Simulation summary

gallium nitride covered by a-Nb0.6Si0.4O1.4N0.6
functional: r2SCAN with hybrid band edges
remark: a learned potential made the glass; this method failed a lab check: barrier for electrons
electron tunneling barrier: 0.40 eV

europium disilicide/diamond(100) interface
functional: r2SCAN with HSE06 band edges
remark: this method failed its lab check
Schottky barrier height for electrons: 4.63 eV
Schottky barrier height for holes: 0.67 eV